{"formula": "Ca5Sb3O", "sg": "I4/mcm", "xc": "r2SCAN+rVV10", "spectral reflectance R(λ) at 450 nm [%]": 35, "spectral reflectance R(λ) at 550 nm [%]": 25, "spectral reflectance R(λ) at 633 nm [%]": 30, "spectral reflectance R(λ) at 650 nm [%]": 30}
{"formula": "Ti4NbNi4P4", "sg": "I4/m", "xc": "DFT (r2SCAN)", "spectral reflectance R(λ) at 450 nm [%]": 50, "spectral reflectance R(λ) at 550 nm [%]": 48, "spectral reflectance R(λ) at 633 nm [%]": 49, "spectral reflectance R(λ) at 650 nm [%]": 50}
{"formula": "BaRhIn4", "sg": "Cmcm", "xc": "DFT (r2SCAN)", "spectral reflectance R(λ) at 450 nm [%]": 57, "spectral reflectance R(λ) at 550 nm [%]": 62, "spectral reflectance R(λ) at 633 nm [%]": 66, "spectral reflectance R(λ) at 650 nm [%]": 68}
{"formula": "Rh6Ga5Al", "sg": "Immm", "xc": "DFT (r2SCAN)", "spectral reflectance R(λ) at 450 nm [%]": 47, "spectral reflectance R(λ) at 550 nm [%]": 44, "spectral reflectance R(λ) at 633 nm [%]": 42, "spectral reflectance R(λ) at 650 nm [%]": 42}
{"formula": "V2RuIr5", "sg": "Pbam", "xc": "DFT (r2SCAN)", "spectral reflectance R(λ) at 450 nm [%]": 72, "spectral reflectance R(λ) at 550 nm [%]": 67, "spectral reflectance R(λ) at 633 nm [%]": 65, "spectral reflectance R(λ) at 650 nm [%]": 66}
{"formula": "La2CoGaSn", "sg": "P4/mmm", "xc": "DFT (r2SCAN)", "spectral reflectance R(λ) at 450 nm [%]": 55, "spectral reflectance R(λ) at 550 nm [%]": 50, "spectral reflectance R(λ) at 633 nm [%]": 49, "spectral reflectance R(λ) at 650 nm [%]": 49}
{"formula": "BaIn2Bi2", "sg": "P63/mmc", "xc": "r2SCAN+rVV10", "spectral reflectance R(λ) at 450 nm [%]": 54, "spectral reflectance R(λ) at 550 nm [%]": 50, "spectral reflectance R(λ) at 633 nm [%]": 47, "spectral reflectance R(λ) at 650 nm [%]": 46}
{"formula": "YMg2ZrAu4", "sg": "P4/mmm", "xc": "DFT (r2SCAN)", "spectral reflectance R(λ) at 450 nm [%]": 42, "spectral reflectance R(λ) at 550 nm [%]": 44, "spectral reflectance R(λ) at 633 nm [%]": 54, "spectral reflectance R(λ) at 650 nm [%]": 56}